AlI on Mo(110)
functional: detailed balance with unit sticking on optB88-vdW//rev-vdW-DF2
remark: the same calculation in rev-vdW-DF2 missed its lab check on binding energies
lg(k_des/s⁻¹) at T = 200 °C: -16.0
lg(k_des/s⁻¹) at T = 300 °C: -10.4
lg(k_des/s⁻¹) at T = 400 °C: -6.5

(CH3)3CNH2* on the Si-terminated hexagonal MoSi2(10-11) surface
functional: detailed balance with unit sticking on rev-vdW-DF2
remark: this method missed its lab check on binding energies
lg(k_des/s⁻¹) at T = 200 °C: 5.4
lg(k_des/s⁻¹) at T = 300 °C: 7.5
lg(k_des/s⁻¹) at T = 400 °C: 8.9

N2 on Rh(211)
functional: detailed balance with unit sticking on rev-vdW-DF2
remark: this method missed its lab check on binding energies
lg(k_des/s⁻¹) at T = 200 °C: 6.7
lg(k_des/s⁻¹) at T = 300 °C: 8.1
lg(k_des/s⁻¹) at T = 400 °C: 9.1

TiCl4/C49-TiSi2(021) (Si-terminated, a < c < b)
functional: detailed balance with unit sticking on optB88-vdW//rev-vdW-DF2
remark: the same calculation in rev-vdW-DF2 missed its lab check on binding energies
lg(k_des/s⁻¹) at T = 200 °C: 10.3
lg(k_des/s⁻¹) at T = 300 °C: 11.2
lg(k_des/s⁻¹) at T = 400 °C: 11.7

SiHI3 adsorbed on Ni/Si-terminated NiSi(111)
functional: detailed balance with unit sticking on r²SCAN+rVV10//rev-vdW-DF2
remark: the same calculation in rev-vdW-DF2 missed its lab check on binding energies
lg(k_des/s⁻¹) at T = 200 °C: 8.7
lg(k_des/s⁻¹) at T = 300 °C: 10.1
lg(k_des/s⁻¹) at T = 400 °C: 11.0

I adatom on the Si-terminated (10-12) surface of TaSi2
functional: detailed balance with unit sticking on RPBE//rev-vdW-DF2
remark: the same calculation in rev-vdW-DF2 missed its lab check on binding energies; the surface itself rearranges
lg(k_des/s⁻¹) at T = 200 °C: -6.9
lg(k_des/s⁻¹) at T = 300 °C: -3.3
lg(k_des/s⁻¹) at T = 400 °C: -0.7

Ru(C2H5)Cp(CO)2 adsorbed on Ru(10-11)
functional: detailed balance with unit sticking on r²SCAN+rVV10//rev-vdW-DF2
remark: the same calculation in rev-vdW-DF2 missed its lab check on binding energies; some starts fell apart, so it may be short-lived
lg(k_des/s⁻¹) at T = 200 °C: -21.8
lg(k_des/s⁻¹) at T = 300 °C: -14.5
lg(k_des/s⁻¹) at T = 400 °C: -9.4

atomic Br adsorbate/TiN(100) (mixed N/Ti termination)
functional: detailed balance with unit sticking on RPBE//rev-vdW-DF2
remark: the same calculation in rev-vdW-DF2 missed its lab check on binding energies
lg(k_des/s⁻¹) at T = 200 °C: -18.8
lg(k_des/s⁻¹) at T = 300 °C: -13.1
lg(k_des/s⁻¹) at T = 400 °C: -9.1